Q: What does PET-OMAD-S (machine-learned potential) give for Sb3AsTe3 (space group Pm) (remark: doubtful: it includes the strain energy of another functional's geometry)?
A: The energy of mixing from Sb4Te3 and As4Te3 in the R-3m structure is 4.194 meV/atom.